Cu3In2AlSe6 in C2, monoclinic; Boltzmann equation in r²SCAN; κ_ph anisotropy (most conductive over least conductive direction) at T = 300 K in r2SCAN 1.07; lattice thermal conductivity along the least conductive direction at 300 K (r2SCAN) 4.31 W/(m·K); mean phonon Γ/ω (r2SCAN, 300 K) 2.8 %; BTE-calculated mean phonon thermal conductivity κ_ph at 300 K using the r²SCAN functional 4.50 W/(m·K)
ZrTi3In2N2 in P3m1, trigonal; Boltzmann equation in r²SCAN (remark: without scattering by electrons; metallic, and in good metals electrons carry most of the heat; the lattice part leaves out scattering by electrons, so may be too high); κ_ph anisotropy (most conductive over least conductive direction) at T = 300 K in r2SCAN 3.29; lattice thermal conductivity along the least conductive direction at 300 K (r2SCAN) 6.20 W/(m·K); BTE-calculated mean phonon thermal conductivity κ_ph at 300 K using the r²SCAN functional 15.68 W/(m·K)